Simulation summary

Crystal; Symmetry; Case; Method; Remark; Isotropic part of the ⁵¹V A tensor [MHz]; Vanadium-51 axial hyperfine parameter b (with A∥ = a + 2b) [MHz]
4H-carborundum; P6₃mc; complex formed by vanadium at the Si position and P at the C position, 4H polytype, charge 0, spin 1, on the quasi-cubic site of C and the quasi-cubic site of Si, about C3v symmetry, nucleus: V with 4 C at 1.99 to 2.47 Å and 1 P at 2.28 Å, part of the defect and with the most spin; PBEsol on HSE06 geometries; "transition-metal guests' couplings missed their lab check; the orbital term is left out, and may be large"; -67.5; 33.6